ilmenite-type MgSnO3 (space group R-3) by DFT-r2SCAN → shear modulus (Hill average) 85.89 GPa, Young's modulus (Hill average) 219.0 GPa, elastic constant C11 310.4 GPa, elastic constant C12 130.0 GPa, elastic constant C13 86.97 GPa, elastic constant C33 249.7 GPa